Calculated properties

Task: estimate the r²SCAN result for Cu at the Σ3 (111)[1-10] symmetric tilt grain boundary in fcc Al (most stable interstitial site, one solute atom per 0.83 nm²) (remark: this method missed its lab check).
Answer: impurity segregation energy with respect to the substitutional position in bulk Al (negative = attractive) 1.65 eV